Simulation summary

Calculations on Cu3BrCl2 (space group Imm2) with r²SCAN+rVV10 yield a formation enthalpy of -0.48 eV per atom.

With PBE, we obtain for CsCr5Te2Se6 (space group C2/m) a formation enthalpy of -0.57 eV per atom.

Calculations on Fe2OCl4 (space group C2/m) with HSE06 yield a formation enthalpy of -1.24 eV per atom.

With r2SCAN, we obtain for Rh2F13 (space group P-1) a formation enthalpy of -1.28 eV per atom.

Calculations on CaLaFeO4 (space group P4/nmm) with r²SCAN+U+rVV10 yield a formation enthalpy of -2.93 eV per atom.

With r2SCAN, we obtain for Rb2CoFeS4 (space group C2) a formation enthalpy of -0.94 eV per atom.

Calculations on ordered Mg0.5Zn0.5CN2 (space group R-3m) with HSE06 yield a formation enthalpy of -0.32 eV per atom.

Calculations on MnFe4Se4 (space group P-43m) with r2SCAN yield a formation enthalpy of -0.31 eV per atom.